Computed values

compound & symmetry & experiment & functional & remark & result \\
\hline
orthorhombic Co$_2$AsO$_3$Cl & Ama2, #40 & - & r2SCAN+U & - & largest atomic moment 2.46 μB; magnetisation 0.00 T; lead of parallel spins over the best other order -39 meV per magnetic atom \\
Sr4ThRu3O12 & P21/c & - & DFT-r2SCAN & - & largest atomic moment 1.13 μB; magnetisation 0.26 T; lead of parallel spins over the best other order 32 meV per magnetic atom \\
tetragonal EuYBi & I4/mmm, #139 & - & r2SCAN+rVV10 & - & largest atomic moment 7.00 μB; magnetisation 0.96 T; size of the spin polarisation at Fermi level 63 %; lead of parallel spins over the best other order 59 meV per magnetic atom \\
monoclinic Li$_3$Ni$_2$RuO$_6$ & C2/m, #12 & - & r2SCAN+U & the magnetic order is undecided & largest atomic moment 1.56 μB; magnetisation 0.00 T; size of the spin polarisation at Fermi level 0.0 %; lead of parallel spins over the best other order -66 meV per magnetic atom \\
tetragonal manganous ferrite & I$\bar{4}$, #82 & MnFe2O4 (Fd-3m): saturation magnetisation 0.5 T (298 K); MnFe2O4 (spinel, Fd-3m): ordered moment 4.6 μB (for Mn, 4.2 K, tetrahedral A-site average, about 81% Mn, rest Fe, neutron diffraction) & r2SCAN+U & - & largest atomic moment 4.05 μB; magnetisation 0.60 T; lead of parallel spins over the best other order -279 meV per magnetic atom \\
triclinic TbMnWO$_6$ & P1, #1 & - & r2SCAN+U & 4f moments left out & largest atomic moment 3.31 μB; magnetisation 0.00 T; lead of parallel spins over the best other order -3 meV per magnetic atom \\
tetragonal FrRaCrF$_5$ & I4/mmm, #139 & - & r2SCAN+U+rVV10 & - & largest atomic moment 2.87 μB; magnetisation 0.00 T; lead of parallel spins over the best other order -66 meV per magnetic atom \\
monoclinic iron difluoride & C2/m, #12 & FeF2 (P42/mnm): ordered moment 4 μB (for Fe, 23 K); FeF2 (amorphous): saturation moment per atom 1.3 μB (film, approximate; saturated at high field, below 21 K, magnetization) & r2SCAN+U & - & largest atomic moment 3.50 μB; magnetisation 0.64 T; lead of parallel spins over the best other order -13 meV per magnetic atom \\
cubic LuMnRhPd & F$\bar{4}$3m, #216 & - & DFT-r2SCAN & - & largest atomic moment 4.19 μB; magnetisation 0.80 T; size of the spin polarisation at Fermi level 22 %; lead of parallel spins over the best other order 29 meV per magnetic atom \\
Ti5Mn7H3 & P3 & - & DFT-r2SCAN & - & largest atomic moment 2.95 μB; magnetisation 0.58 T; size of the spin polarisation at Fermi level 6 % \\
MnFe2Sn2O7(OH)3 & Pmn21 & - & r2SCAN+U & - & largest atomic moment 3.91 μB; magnetisation 0.00 T; lead of parallel spins over the best other order -77.6 meV per magnetic atom \\
tetragonal iron(IV) fluoride & I4/m, #87 & - & r2SCAN+U & - & largest atomic moment 3.21 μB; magnetisation 0.22 T; lead of parallel spins over the best other order -1.8 meV per magnetic atom \\